Computed values

gas-phase encounter complex of Al(CH3)3 and HOSiH2OSiH2OH leading to Al(OSiH2OSiH2OH)(CH3)2 and CH4, singlet; path: direct proton transfer from the second OH; second reactant: a molecular model of a pair of neighbouring silanols; surface modeled: silica by ωB97M-V//ωB97X-D3(BJ) (remark: not checked against measurements) -> enthalpy at 298 K relative to the separated reactants -78.7 kJ/mol
reactant complex of the gas-phase ligand exchange TaI5 + Al(N(CH3)2)3 → Ta(N(CH3)2)I4 + Al(N(CH3)2)2I, spin singlet by ωB97M-V//ωB97X-D3(BJ) (remark: not checked against measurements) -> enthalpy at 298 K relative to the separated reactants -34.8 kJ/mol
intermediate species in the vapor-phase ligand exchange of ReF6 with AlH3 producing ReHF5 and AlH2F, doublet, with both the old and the new bonds by r2SCAN-D4//ωB97X-D3(BJ) (remark: not checked against measurements; strong spin-orbit coupling is left out) -> enthalpy at 298 K relative to the separated reactants -117.1 kJ/mol
gas-phase BH(CH3)2···AlH3 adduct formed prior to ligand exchange to BH2CH3 and AlH2(CH3), spin singlet by PW6B95-D3(BJ)//ωB97X-D3(BJ) (remark: not checked against measurements) -> enthalpy at 298 K relative to the separated reactants -123.7 kJ/mol
an intermediate of the gas-phase ligand exchange ReF6 + BCl3 → ReClF5 + BCl2F, doublet, with both the old and the new bonds by PBE0-D3(BJ)//ωB97X-D3(BJ) (remark: not checked against measurements; strong spin-orbit coupling is left out) -> enthalpy at 298 K relative to the separated reactants 50.0 kJ/mol
the reactant complex of the gas-phase ligand exchange HfH3I + BH3 → HfH4 + BH2I, singlet by PW6B95-D3(BJ)//ωB97X-D3(BJ) (remark: not checked against measurements) -> enthalpy at 298 K relative to the separated reactants -253.7 kJ/mol
gas-phase WBr5···SiH2I2 adduct formed prior to ligand exchange to WBr4I and SiH2BrI, S = 1/2 by PW6B95-D3(BJ)//ωB97X-D3(BJ) (remark: not checked against measurements; strong spin-orbit coupling is left out) -> enthalpy at 298 K relative to the separated reactants -20.6 kJ/mol
product complex of the gas-phase ligand exchange Ga(CH3)3 + Al(N(CH3)2)3 → Ga(N(CH3)2)(CH3)2 + Al(N(CH3)2)2(CH3), spin singlet by PW6B95-D3(BJ)//ωB97X-D3(BJ) (remark: not checked against measurements) -> enthalpy at 298 K relative to the separated reactants -189.3 kJ/mol